DFT results

r²SCAN molecular dynamics predicts that the recoil ejection of O from the surface of amorphous SiO2 with 4.1 Si-CH3 per nm² (O sitting 1.86 Å below the top atom, 2-fold coordinated to substrate Si, one run after a 10.5 eV kick straight out along the normal, lateral cell area 1.45 nm², 0 K) (remark: a learned potential made the glass) has an E⊥(O) at t = 4.95 fs of 8.29 eV, an E⊥(O) at t = 11.02 fs of 4.46 eV, an E⊥(O) at t = 19.48 fs of 1.71 eV, an E⊥(O) at t = 31.48 fs of 1.01 eV, an E⊥(O) at t = 47.98 fs of 0.64 eV and an E⊥(O) at t = 65.98 fs of 0.52 eV.